Computed values

ZnAlCrO4 [P4122] by r2SCAN+U → formation energy from the elements -2.62 eV per atom
Na2Si2O5 [Ccc2] by hybrid DFT (HSE06) → formation energy from the elements -2.60 eV per atom [measured: Na2Si2O5 (β, P21/c): formation enthalpy = -589.8 kcal/mol (298 K, form stable up to 951 K)]
Ti2Ga3 [P4/m] by DFT (r2SCAN) → formation energy from the elements -0.51 eV per atom
AsIn3Se3 [R3m, #160] by r2SCAN+rVV10 → formation energy from the elements -0.24 eV per atom
GeNi2Sr [P63/mmc, #194] by r2SCAN+rVV10 → formation energy from the elements -0.41 eV per atom
C3Sc4 [I-43d, #220] by DFT (r2SCAN) → formation energy from the elements -0.64 eV per atom
Ba3N4W [Pbca, #61] by DFT (r2SCAN) → formation energy from the elements -1.14 eV per atom
Bi25FeO40 [P23, #195] by r2SCAN+U → formation energy from the elements -1.36 eV per atom
LiNb10O18 [P21/c, #14] by r2SCANh → formation energy from the elements -2.68 eV per atom
InSb4Se7 [P-3m1, #164] by r2SCAN+rVV10 → formation energy from the elements -0.30 eV per atom
Ba2MgO3 [C2/c] by hybrid DFT (HSE06) → formation energy from the elements -2.61 eV per atom
BaGa2S6Si [P1, #1] by r2SCAN+rVV10 → formation energy from the elements -1.24 eV per atom
Ag3SnTe3 [R-3, #148] by HSEsol → formation energy from the elements -0.14 eV per atom
Ba5In4Sb6 [Pmmn] by r2SCAN+rVV10 → formation energy from the elements -0.95 eV per atom
Ag3Mo3O9(AsO4) [P-1] by hybrid DFT (HSE06) → formation energy from the elements -1.40 eV per atom
pyrite-type CdSe2 [Pa-3, #205] by HSEsol → formation energy from the elements -0.45 eV per atom
P3Sc7 [P63mc, #186] by DFT (r2SCAN) → formation energy from the elements -1.06 eV per atom
LaSe2 [P21/c, #14] by DFT (r2SCAN) → formation energy from the elements -2.02 eV per atom
Li4Ni3O16Te2Ti3 [Cm, #8] by DFT (r2SCAN) → formation energy from the elements -2.11 eV per atom
chalcopyrite As2SiZn [I-42d, #122] by r2SCANh → formation energy from the elements -0.30 eV per atom [measured: formation enthalpy = -92.9 kJ/mol]
BeCd3Se4 [P-43m, #215] by DFT (r2SCAN) → formation energy from the elements -0.77 eV per atom
As3Ba7 [P63mc, #186] by DFT (r2SCAN) → formation energy from the elements -1.00 eV per atom
Co2Fe15Nd2 [R-3m, #166] by DFT (r2SCAN) → formation energy from the elements 0.05 eV per atom
In2MgPm [Fm-3m, #225] by r2SCAN+rVV10 → formation energy from the elements -0.41 eV per atom